Computed values

At the PBE0-D3(BJ)//ωB97X-D3(BJ) level, the gas-phase dissociative electron attachment e⁻ + AsH(NHMe)2 → AsH(NHMe) + NHMe⁻ (remark: not checked against measurements) shows a 0 K thermochemical limit for the reaction of 2.20 eV.

At the B2GP-PLYP-D3(BJ)//ωB97X-D3(BJ) level, the gas-phase dissociative ionization e⁻ + TeMe(NHMe) → TeMe + NHMe⁺ (rearranged) + 2 e⁻ (remark: not checked against measurements) shows a 0 K thermochemical limit for the reaction of 7.87 eV.